DFT results

Within EAM (force field), Ni8CuAg5 in Amm2, orthorhombic is found to have a volume per atom of 13.6 Å^3/atom.
BaSrPdAg in F-43m, cubic was studied in PET-OMAD-S (machine-learned potential), where its volume per atom equals 28.0 Å^3/atom.
Within OFR2, KNa2Au3P2 in R-3m, rhombohedral is found to have a volume per atom of 22.5 Å^3/atom.
Within GGA-PBEsol, Ga3Al2B3P8 in P222 is found to have a volume per atom of 16.7 Å^3/atom.